| crystal | space group | case | method | result |
|---|---|---|---|---|
| HfZrO4 | P21 | Sr on Hf's site, an ordered alloy | HSE06 | minimum Sr–O interatomic distance in charge state 0 2.32 Å; Sr off-site displacement, q = 0 0.25 Å; minimum Sr–O interatomic distance in charge state -2 2.25 Å; Sr off-site displacement, q = -2 0.11 Å |
| B-Nb2O5 | C2/c | Sr_{Nb} | r2SCAN | minimum Sr–O interatomic distance in charge state -1 2.34 Å; Sr off-site displacement, q = -1 0.46 Å; minimum Sr–O interatomic distance in charge state -3 2.26 Å; Sr off-site displacement, q = -3 0.14 Å |